Computed values

Compound & System & Theory & Remark & Result \\
\hline
chlorine-modified monoclinic HfO2(-111) (formerly bare, O substituted by 2 Cl, 1.5 per nm²) & recoil ejection of HfCl from the surface, outward-normal kick to the whole HfCl group incl. shared ligands, 6 Hf-O, 1 Hf-Cl and 1 Cl-Hf bonds to the surface, Hf 2.49 Å below the highest atom, 1.31 nm² cell, 0 K, one trajectory, 24.13 eV recoil, departing fragment = kicked atoms plus ligands that stayed on them, minus any that broke away & r²SCAN molecular dynamics & - & decelerating force on the departing fragment at 12.79 fs 5.57 eV/Å; decelerating force on the departing fragment at 23.01 fs 5.44 eV/Å; decelerating force on the departing fragment at 35.84 fs 5.27 eV/Å; decelerating force on the departing fragment at 49.49 fs 4.52 eV/Å; decelerating force on the departing fragment at 64.42 fs 3.54 eV/Å; decelerating force on the departing fragment at 79.08 fs 4.11 eV/Å \\
Si0.5Ge0.5(100) surface whose Si–Ge dimers bear OH at Si and H at Ge, zigzagging across the row & recoil ejection of GeH from the surface, kick along the outward normal to the group GeH as a whole, which has 1 Ge-Ge and 2 Ge-Si bonds to the surface and whose Ge lies 2.12 Å below the highest atom, 1.22 nm² cell at 0 K, one trajectory after a recoil of 8.166 eV, the departing fragment being the kicked atoms with any ligands that hung on them, less any that have broken away & r²SCAN molecular dynamics & - & decelerating force on the departing fragment at 144.74 fs 0.31 eV/Å; decelerating force on the departing fragment at 182.16 fs -0.89 eV/Å \\
reconstructed NH2- and NH-terminated amorphous Si3N4 surface with 3.4 HF/nm² added & recoil ejection of Si from the surface, kick along the outward normal to the Si atom and not to its ligands, which has 3 Si-N and 1 Si-F bonds to the surface or its ligands and lies 2.02 Å below the highest atom, 1.16 nm² cell at 0 K, one trajectory after a recoil of 19.0 eV, the departing fragment being the kicked atoms with any ligands that hung on them, less any that have broken away & r²SCAN molecular dynamics & a learned potential made the glass & decelerating force on the departing fragment at 112.81 fs 0.10 eV/Å; decelerating force on the departing fragment at 135.27 fs 0.03 eV/Å \\
HF/Si(100) at a coverage of 6.8 HF per nm² (starting from the clean p(2×2) buckled-dimer surface) & recoil ejection of F from the surface, kick along the outward normal to the F atom, which has 1 F-Si bond to the surface and is outermost, 1.18 nm² cell at 0 K, one trajectory after a recoil of 7.334 eV, the departing fragment being the kicked atoms with any ligands that hung on them, less any that have broken away & r²SCAN molecular dynamics & - & decelerating force on the departing fragment at 6.5 fs 4.47 eV/Å; decelerating force on the departing fragment at 14.32 fs 3.84 eV/Å; decelerating force on the departing fragment at 23.31 fs 3.20 eV/Å; decelerating force on the departing fragment at 39.81 fs 2.70 eV/Å \\
rearranged form of amorphous Al2O3 with F & recoil ejection of AlF from the surface, kick along the outward normal to the group AlF as a whole with ligands that it shared with its neighbours, which has 4 Al-O, 1 Al-F and 1 F-Al bonds to the surface and whose Al lies 2.99 Å below the highest atom, 1.11 nm² cell at 0 K, one trajectory after a recoil of 21.05 eV, the departing fragment being the kicked atoms with any ligands that hung on them, less any that have broken away & r²SCAN molecular dynamics & a learned potential made the glass & decelerating force on the departing fragment at 5.82 fs 5.45 eV/Å; decelerating force on the departing fragment at 12.01 fs 6.22 eV/Å; decelerating force on the departing fragment at 17.57 fs 6.23 eV/Å; decelerating force on the departing fragment at 24.92 fs 6.01 eV/Å; decelerating force on the departing fragment at 33.44 fs 5.59 eV/Å; decelerating force on the departing fragment at 44.22 fs 4.57 eV/Å \\
a-InGaZnO4 with each replaced O exchanged for 2 F, 3.4 per nm², starting from the bare surface & recoil ejection of ZnF from the surface, kick along the outward normal to the group ZnF as a whole with ligands that it shared with its neighbours, which has 2 Zn-O, 2 Zn-F and 1 F-Ga bonds to the surface and whose Zn lies 1.20 Å below the highest atom, 1.16 nm² cell at 0 K, one trajectory after a recoil of 7.585 eV, the departing fragment being the kicked atoms with any ligands that hung on them, less any that have broken away & r²SCAN molecular dynamics & may be off, as the trajectory didn't conserve energy well; a learned potential made the glass & decelerating force on the departing fragment at 14.04 fs 4.03 eV/Å; decelerating force on the departing fragment at 28.33 fs 2.61 eV/Å; decelerating force on the departing fragment at 44.14 fs 2.10 eV/Å; decelerating force on the departing fragment at 64.76 fs 1.75 eV/Å; decelerating force on the departing fragment at 88.76 fs 1.11 eV/Å; decelerating force on the departing fragment at 115.76 fs 1.63 eV/Å \\